{"compound": "monoclinic SnZr₃Si₄S₂O₁₄", "space_group": "Pm", "method": "SCAN", "m_e* [mₑ]": 0.82}
{"compound": "hexagonal HfN", "space_group": "P6₃/mmc", "system": "V(Hf)⁰, 36-atom cell, Hf-rich", "method": "rev-vdW-DF2", "remark": "doubtful: it includes the strain energy of another functional's geometry", "defect formation enthalpy ΔH_f [eV]": 3.82}
{"compound": "BP", "space_group": "P63/mmc", "system": "neutral P vacancy, 48-atom cell, P-rich", "method": "rVV10", "defect formation enthalpy ΔH_f [eV]": 6.39}
{"compound": "cubic Ti₂CoFe", "space_group": "Fm3̄m", "method": "PET-OMat-S (machine-learned potential)", "elastic Debye temperature θ_D [K]": 441.4}